First-principles data

Q: What does GGA-PBE give for the Mg_Si defect (site 3 of 6) in triclinic ordered Si0.5Ge0.5 [P1, No. 1] (1-in-12 replacement)?
A: The substitution energy is 1.60 eV.

Task: estimate the GGA-PBE result for the S_Br defect in tetragonal CuBrI [P-4m2, No. 115] (1-in-8 replacement) (remark: doubtful: it includes the strain energy of another functional's geometry).
Answer: substitution energy 1.46 eV

Task: estimate the SevenNet-l3i5 (machine-learned potential) result for the Te_S defect (next to 3 Mo) in hexagonal MoVS4 [P-6m2, No. 187] (1-in-16 replacement) (remark: doubtful: it includes the strain energy of another functional's geometry).
Answer: substitution energy 1.14 eV

Task: estimate the r²SCAN result for Sn substituting for In in InGaN2 [R3m] (1 in 7) (remark: doubtful: it includes the strain energy of another functional's geometry).
Answer: substitution energy 0.75 eV

Q: What does GGA-PBEsol give for Ge substituting for Bi in NaBi [P4/mmm] (1 in 16) (remark: doubtful)?
A: The substitution energy is 0.74 eV.

Q: What does PET-OMat-S (machine-learned potential) give for Si substituting for In in thortveitite-type In2Ge2O7 [C2/m] (1 in 6)?
A: The substitution energy is -1.63 eV.

Q: What does GGA-PBEsol give for the Ru_Co defect in cubic Co [Fm-3m, No. 225] (1-in-27 replacement)?
A: The substitution energy is 0.85 eV.

Task: estimate the GGA-PBE result for the Ba_Sr defect in trigonal SrGa2H2 [P-3m1, No. 164] (1-in-8 replacement).
Answer: substitution energy -0.14 eV

Q: What does MACE-MPA-0 (machine-learned potential) give for the In_Sn defect in trigonal ordered Sn0.2Si0.8C [P3m1, No. 156] (1-in-4 replacement)?
A: The substitution energy is 0.24 eV.

Q: What does PET-OMat-S (machine-learned potential) give for the Cl_Se defect (site 3 of 4) in a sheet of Ta3CrSe8 (1-in-24 replacement)?
A: The substitution energy is -0.99 eV.

Q: What does GGA-PBE give for the Zn_Mg defect in tetragonal MgRuSn4 [I4/mcm, No. 140] (1-in-4 replacement)?
A: The substitution energy is 0.52 eV.

Task: estimate the SevenNet-0+D3(BJ) (machine-learned potential) result for Zn substituting for Cd in CdCl2 [C2/m] (1 in 12).
Answer: substitution energy 0.11 eV

Task: estimate the vdW-DF-cx result for the Cu_Fe defect in tetragonal LiFeP [P4/nmm, No. 129] (1-in-8 replacement) (remark: doubtful: it includes the strain energy of another functional's geometry).
Answer: substitution energy 0.81 eV

Task: estimate the r²SCAN result for the In_Mg defect in spinel MgGa2O4 [Fd-3m, No. 227] (1-in-4 replacement) (remark: doubtful: it includes the strain energy of another functional's geometry).
Answer: substitution energy 4.74 eV

Task: estimate the MACE-MPA-0 (machine-learned potential) result for the P_S defect (next to 2 Hg and 2 Mn) in tetragonal MnHg2S3 [I-4m2, No. 119] (1-in-12 replacement).
Answer: substitution energy 1.02 eV

Q: What does MACE-MPA-0 (machine-learned potential) give for the Ge_N defect in triclinic In4NPAs2 [P1, No. 1] (1-in-4 replacement)?
A: The substitution energy is -0.52 eV.

Q: What does GGA-PBEsol give for the La_Sr defect in tetragonal ordered SrZr0.5Ti0.5O3 [I4/m, No. 87] (1-in-6 replacement)?
A: The substitution energy is -0.35 eV.

Q: What does optB88-vdW give for the Zn_Li defect in ferroelectric LiTaO3 (1-in-8 replacement) (remark: doubtful: it includes the strain energy of another functional's geometry)?
A: The substitution energy is 3.23 eV.

Task: estimate the PET-OMat-S (machine-learned potential) result for Ti substituting for Sc (site 3 of 4) in YSc4InN6 [Cm] (1 in 8).
Answer: substitution energy 0.81 eV

Q: What does GGA-PBE give for Pd substituting for Pt in PtAs2 [Pa-3] (1 in 8)?
A: The substitution energy is 0.60 eV.

Task: estimate the GGA-PBEsol result for the In_Ag defect in hexagonal NaAg2 [P6/mmm, No. 191] (1-in-18 replacement).
Answer: substitution energy -0.38 eV

Q: What does GGA-PBEsol give for Cl substituting for C (next to 6 Ti) in Ti7WC4 [R3m] (1 in 8)?
A: The substitution energy is 1.63 eV.

Q: What does r²SCAN give for the Br_Se defect in monoclinic ordered InSe0.25S0.75 [Pm, No. 6] (1-in-4 replacement)?
A: The substitution energy is 0.56 eV.

Task: estimate the GGA-PBEsol result for the Hf_La defect in trigonal La2O2Se [P-3m1, No. 164] (1-in-12 replacement).
Answer: substitution energy 2.05 eV